Compound; Space group; Case; Method; Remark; Result
gaseous FNO2; -; name: nitryl fluoride; binary-encounter-Bethe (BEB) theory on Hartree-Fock orbitals with an ωB97M-V threshold; not checked against measurements; "total electron-impact ionization cross section at 15 eV 0.0587 Å²; total electron-impact ionization cross section at 20 eV 0.516 Å²; total electron-impact ionization cross section at 30 eV 1.81 Å²; total electron-impact ionization cross section at 50 eV 3.47 Å²; total electron-impact ionization cross section at 70 eV 4.23 Å²; total electron-impact ionization cross section at 100 eV 4.62 Å²"
surface step RuOF4* + Si* → RuOF3* + SiF* on the (0001) face of ruthenium; -; -; harmonic transition-state theory on RPBE//rev-vdW-DF2; -; "log10 of the site-normalized forward rate constant in s⁻¹ at unit coverages, 200 °C 9.1; log10 of the site-normalized forward rate constant in s⁻¹ at unit coverages, 300 °C 9.9; log10 of the site-normalized forward rate constant in s⁻¹ at unit coverages, 400 °C 10.4; log10(k_rev/s⁻¹) at 300 °C, per site at unit coverages -8.7"
Zn on the Si site at the (112)[1-10] symmetric tilt grain boundary in C11b MoSi2; -; replacing Si at the most compressed boundary site, coverage of one solute atom per 0.82 nm²; r²SCAN; not checked against measurements; impurity segregation energy with respect to a substitutional lattice site in bulk MoSi2 (negative if bound) -0.07 eV
AlTi; P4/mmm, no. 123; suspended (001)-oriented film, 1.83 nm in thickness,, indices of the four-atom cell, 9 atomic layers, both faces Al-terminated, 300 K, current along [1-10]; RPBE on rescaled r2SCAN geometries; not checked against measurements; "conductance per unit width in the ballistic limit 15.6 G₀/nm; specific ballistic conductance Gb/A 0.654 ×10¹⁵ S/m²; per-area ballistic conductance ratio (G/A)/(G/A)_bulk 0.777; conductivity ratio σ/σ_bulk assuming equal, constant relaxation times 0.688"
decomposition OSiO* → SiO* + O* over Si-terminated IrSi(011), indexed with b < a < c; -; -; optB88-vdW//rev-vdW-DF2; the same calculation in rev-vdW-DF2 missed its lab check; forward activation barrier from the adsorbed reactant 1.27 eV
atomic P adsorbed on Si-terminated MnP-type RhSi(011) (axes b < a < c); -; -; r2SCAN+rVV10//rev-vdW-DF2; the same calculation in rev-vdW-DF2 missed its lab check; formation energy relative to PH3(g) and H2(g) -0.96 eV
SiCl4(ads) on clean Au(111); -; molecular adsorption, coverage 0.86 nm⁻²; r2SCAN+rVV10; the real surface's reconstruction is left out; "adsorbate net charge from Bader analysis 0.01 e; work function shift upon adsorption -0.33 eV"
α-Al2O3; R-3c, no. 167; zinc-on-aluminum substitution (ZnAl), charge 0, spin 1/2, about C1 symmetry, nucleus: Zn with 6 O at 1.92 to 2.12 Å, part of the defect, 2.08 Å from the atom with the most spin; DD-PBE0 on HSE06 geometries; -; "quadrupole coupling constant of ⁶⁷Zn 34.5 MHz; Voronoi atomic spin population ρ 0.122 electrons"
alpha-GaN; -; selenium-on-nitrogen substitution (SeN), each chemical potential set to the energy per atom of the pure element; rev-vdW-DF2 with HSE06 band edges; "not converged with the cell's size; not checked against measurements"; "defect formation energy E^f for a mid-gap Fermi level 2.03 eV; favoured charge state with the Fermi energy at the middle of the band gap 1 e"
non-crystalline Ga-Zn oxide of metal composition Ga:Zn = 1:1; -; "O atom (neighbours Zn at 1.82 Å (which has 3 O), Zn at 1.86 Å (4 O), Zn at 1.97 Å (4 O); 3.28 Å from the defect) at an O vacancy (charge 0; the missing O was bonded to 2 Ga and 2 Zn; nearest metals Ga at 1.4 Å, Ga at 1.6 Å, Zn at 2.3 Å, Zn at 2.8 Å and Zn at 2.9 Å)"; HSE06 ΔSCF on r2SCAN geometries; "not checked against measurements; a learned potential made the glass"; O 1s chemical shift in binding energy, referenced to the average of all O sites in the defect-free film -1.04 eV
the reaction Al(CH3)3F* → Al(CH3)3* + F* on Al/Rh-terminated RhAl(110); -; -; RPBE//rev-vdW-DF2; only an estimate, as no saddle converged; forward activation barrier from the adsorbed reactant 0.26 eV
chlorinated monoclinic HfO2(-111), with 9.2 Cl per nm²; -; reaction Hf(acac)3* + Cl* + Hacac(g) → Hf(acac)4* + HCl(g) at a top Hf atom (originally bonded to 4 O and 3 Cl), 1.31 nm² cell; ωB97M-V//r2SCAN+rVV10; "not checked against measurements; a state may be metastable; crowded by its periodic images; includes the strain of a crowded layer; may include a rearrangement of the surface"; ΔE_rxn for the ligand-uptake step 0.11 eV
wurtzite CdSe; -; tin-on-cadmium substitution (SnCd); DD-RSH-CAM; "spin-orbit coupling matters here, and is left out; a charge may not be stable"; "(2+/+) defect level above the top of the valence band 1.38 eV; (2+/+) defect level below the bottom of the conduction band 0.73 eV; (+/0) defect level above the top of the valence band 1.59 eV; (+/0) defect level below the bottom of the conduction band 0.52 eV"
beta-ZrF4 (-111); -; reaction Zr* + 4 F* + 3 HBr(g) → Zr vacancy + ZrFBr3(g) + 3 HF(g) at a top Zr atom (originally bonded to 6 F), simulation cell with a 1.80 nm² cross-section parallel to the surface; HSE06-D3(BJ)//r2SCAN+rVV10; r2SCAN+rVV10 missed its lab check on which materials etch; ΔE_rxn per atom removed (overall reaction) 2.75 eV
InGaZnO4 (amorphous, quench rate = 270 K/ps); -; "O atom (bonded to 2 In and 1 Ga; 3.80 Å from the defect) at interstitial H (charge -1; as a hydroxyl; nearest metals Ga at 2.4 Å, In at 2.6 Å, In at 2.6 Å, Zn at 3.0 Å and Ga at 3.2 Å)"; r²SCAN; "such values missed their lab check; a learned potential made the glass; it may ionize in a larger cell; metals trap two of the electrons, and in HSE06 such forms are almost never as stable as charge +1; includes a lasting rearrangement of the glass"; "oxygen-17 quadrupolar coupling C_Q 4.51 MHz; electric field gradient asymmetry parameter 0.57"
surface reaction Mo(PF2)2(PF3)3_ads → Mo(PF2)2(PF3)2_ads + PF3_ads over Mo(110); -; -; harmonic transition-state theory on RPBE//rev-vdW-DF2; "a bond is so stretched that an adsorbate may be little more than its pieces; the barrier may be too low, as DFT didn't follow the whole path"; "log10(kf/s⁻¹) at 200 °C 10.6; log10(kf/s⁻¹) at 300 °C 11.0; log10(kf/s⁻¹) at 400 °C 11.3"
α-cristobalite SiO2(101) with 4.9 single silanols per nm²; -; "surface O atom (bonded to H and Si, and to Hf of the adsorbate; 0.1 Å above the adsorbate-free surface's top heavy atom) beside the adsorbed product of the step B-O-H* + HfCl4 → B-O-HfCl3* + HCl (earlier: BCl3 binds at O-H and loses Cl as HCl, then H2O replaces the grafted group's Cl with OH, releasing HCl (twice)), coverage 0.61 per nm²"; r2SCAN on r2SCAN+rVV10 geometries; the product may have lower forms; "ground-state QTAIM charge of O -1.46 e; Bader atomic charge q(O) in the core-hole final state, hole charge counted -0.90 e"
the gas-phase reaction SiCl3(Me-amd) → SiCl3 + Me-amd; -; Me-amd: N,N'-dimethylacetamidinato; CCSD(T)//PBE0-D3(BJ); "not checked against measurements; the program warned about an electronic state"; bond dissociation energy at 298 K (as an enthalpy) 442.3 kJ mol⁻¹
substitutional Ta on the Ru site at the Σ3 (112)[1-10] symmetric tilt grain boundary of CsCl-type RuAl; -; replacing Ru at the most compressed boundary site, coverage of one solute atom per 0.87 nm²; r²SCAN; "not checked against measurements; the host has moments that may be an artifact"; impurity segregation energy with respect to a substitutional lattice site in bulk RuAl (negative if bound) 0.10 eV
an isolated pair of neutral Ar and Re atoms; -; lowest electronic state found, relative to the separate atoms; scalar-relativistic Hartree-Fock; not checked against measurements; "V(r = 0.3 Å) 7817.1 eV; V(r = 0.35 Å) 5231.5 eV; V(r = 0.4 Å) 3613.4 eV; V(r = 0.45 Å) 2541.8 eV; V(r = 0.5 Å) 1827.4 eV; V(r = 0.6 Å) 1014.4 eV"
gas-phase ligand-exchange reaction TaF5 + Al(CH3)3 → Ta(CH3)F4 + Al(CH3)2F; -; -; transition-state theory with Eckart tunneling on ωB97M-V//ωB97X-D3(BJ); "not checked against measurements; in ωB97M-V at 300 °C it's limited by collisions, so only an upper bound; overstated, as the saddle lies below the reactants"; "log₁₀[k∞(100 °C)/(cm³ molec⁻¹ s⁻¹)] -9.5; log₁₀[k∞(200 °C)/(cm³ molec⁻¹ s⁻¹)] -9.5; log₁₀[k∞(300 °C)/(cm³ molec⁻¹ s⁻¹)] -9.5; log₁₀[k∞(400 °C)/(cm³ molec⁻¹ s⁻¹)] -9.5"
SiH3N(CH3)2* dissociation to SiH2N(CH3)2* and H* on C54-phase TiSi2(131) with mixed Si/Ti termination (indexed with a < b < c); -; -; rev-vdW-DF2; -; "transition-state Si–H bond length for the bond being broken 1.87 Å; absolute value of the transition-state imaginary frequency, frozen slab 193 1/cm; transition-state net Bader charge of the adsorbate -0.63 e; ΔZPE‡ (forward) -0.05 eV"
amorphous InGaZnO4 with an amorphous Al2O3 overlayer; -; "Ga atom (bonded to 1 N at 1.89 Å and 4 O at 1.91 to 2.15 Å; bonded to the added N; 1.0 Å into the amorphous InGaZnO4 from the interface) at an O vacancy with added N (charge -1; 0.1 Å into the amorphous InGaZnO4 from the interface) in a stack"; PBEsol ΔSCF on HSE06 geometries; "atoms' shifts narrowly missed their lab check; one small model of the interface; includes a wider rearrangement of the stack"; "Ga 2p core-level shift relative to the same atom in the defect-free structure -0.54 eV; Ga 2p chemical shift due to initial-state effects, relative to the same atom in the defect-free system -0.34 eV; screening part of the defect-induced Ga 2p core-level shift (same atom, with vs. without the defect) -0.20 eV"
AlMo3; Pm-3n, no. 223; aluminum interstitial (Al_i); RPBE; not checked against measurements; effective E_f of the defect in stoichiometric material at 300 °C 6.60 eV